Within DFT (r2SCAN), Bi1 Fe2 O8 Sb1 (Immm) (remark: not the ground state) is found to have a volume of 11.6 Å³/atom.

Within PET-OMat-S (machine-learned potential), Ga1 Pd1 Sn1 (F-43m) is found to have a volume of 20.8 Å³/atom.

AuSn2Sb (R-3m) (+1% biaxial strain in the (0001) plane) was studied in DFT-PBEsol, where its volume equals 25.2 Å³/atom.

Within EAM (force field), Au1 Ta1 (P4/nmm) (uniaxial [100] strain of -2.4%) is found to have a volume of 17.5 Å³/atom.

MgZnHgO3 (P2/m) (-2% uniaxial strain along [001]) was studied in DFT (r2SCAN), where its volume equals 11.8 Å³/atom.

Au1 La1 O1 S1 (Cmme) was studied in DFT-PBEsol, where its volume equals 18.8 Å³/atom.

MgGeAs2 (I-42d) (at 2 GPa) was studied in hybrid DFT (HSE06), where its volume equals 24.0 Å³/atom.

Within DFT-PBEsol, ordered YAs0.75Sb0.25 (Cmmm) is found to have a volume of 24.9 Å³/atom.

Within DFT-PBEsol, Au1 C4 Cu1 Rb2 (Pmmm) is found to have a volume of 25.4 Å³/atom.

Within PET-OMAD-S (machine-learned potential), Hf2 Sb3 Sn1 (P-4m2) ((100) plane strained biaxially by +0.75%) is found to have a volume of 23.4 Å³/atom.

Ga1 I4 Na1 Rb2 (P2/m) was studied in PET-MAD-S 1.6 (machine-learned potential), where its volume equals 41.9 Å³/atom.

Within SOGGA11, Be1 H1 Sb1 Sr1 (P3m1) (uniaxial [0001] strain of +3%) is found to have a volume of 20.8 Å³/atom.

C2 Nb3 Si2 V1 (Pm) was studied in DFT-PBEsol, where its volume equals 13.1 Å³/atom.

Within hybrid DFT (HSE06), Cu1 Rh1 Ti4 (Cmmm) is found to have a volume of 15.2 Å³/atom.

Within SCAN0, Al1 La1 Te2 (Pm) (uniaxial [001] strain of -1.2%) is found to have a volume of 29.1 Å³/atom.

Within N12, Ca1 Ir1 Mn1 Si2 (I-4m2) is found to have a volume of 15.7 Å³/atom.